Calculated properties

Calculations on TiIrRhIn (space group I-4m2) with r2SCAN+SOC yield a V/N of 15.6 Å3/atom. With PET-MAD-S 1.6 (machine-learned potential), we obtain for Sr2Ag3In (space group Cm) (pressure: 2 GPa) a V/N of 25.4 Å3/atom.